Computed values

Q: What does r²SCAN give for Sc3Hf2B4N3 [P3m1]?
A: The compression modulus is 230 GPa.